| Compound | Case | Method | Remark | log10 of the uptake rate ratio, TiN(100) versus Al2O3, 150 °C | log10 of the uptake rate ratio, TiN(100) versus Al2O3, 250 °C | log10 of the uptake rate ratio, TiN(100) versus Al2O3, 350 °C |
|---|---|---|---|---|---|---|
| adsorbate-free TiN(100) paired with non-crystalline Al2O3 bearing 7.2 OH per square nanometre | initial uptake of TiCl4 with no inhibitor, precursor pressure at the surface 10 Pa | transition-state theory on r2SCAN+rVV10 (no better than guessing on published processes) | this method missed its lab check on sticking probabilities; first steps on ideal surfaces, not a film's selectivity; one patch of a glass that a learned potential made; the slab has a lower form; this approach missed its lab check on selectivity; uptake on TiN(100) may be too high | 0.0 | 0.0 | 0.0 |